ordered NbPtGe0.5Si0.5 (space group Pmc21), fixed Nb2Ni2GeSi cell; PBEsol; computed band gap 0.00 eV